First-principles data

crystal, symmetry, system, method, result
tetragonal NaSb, P4/mmm, +1% biaxial strain in the (001) plane, DFT-PBEsol, DOS within ~0.2 eV of EF 0.321 states/eV per atom; ⟨vF⟩ 11.57 10⁵ m/s; total energy per atom referenced to zero strain 1.060 meV atom⁻¹; avg. in-plane stress (+ = tension) 0.993 GPa
rhombohedral VHfCN, R3m, -1.5% biaxial strain in the (0001) plane, SevenNet-l3i5 (machine-learned potential), total energy per atom referenced to zero strain 8.538 meV atom⁻¹; avg. in-plane stress (+ = tension) -8.819 GPa